Task: estimate the rev-vdW-DF2 result for TiNCl3* dissociation to TiNCl2* + Cl* on the TiN(100) surface exposing both N and Ti.
Answer: Ti-Cl bond length in the transition state (breaking bond) 3.78 Å, magnitude of the imaginary vibrational wavenumber at the saddle point, slab kept rigid 46 cm^-1, net adsorbate charge at the transition state from Bader analysis -1.39 e and zero-point energy correction to the forward activation energy -0.01 eV

Q: What does rev-vdW-DF2 give for Ti(CH3)Cl3(ads) + AlH2(ads) → Ti(CH3)Cl2(ads) + AlH2Cl(ads) on Al-terminated γ-TiAl(110)?
A: The Ti-Cl bond length in the transition state (breaking bond) is 3.50 Å, the Cl–Al distance in the transition state, forming bond is 2.31 Å, the magnitude of the imaginary vibrational wavenumber at the saddle point, slab kept rigid is 65 cm^-1, the net adsorbate charge at the transition state from Bader analysis is -2.11 e and the zero-point energy correction to the forward activation energy is -0.01 eV.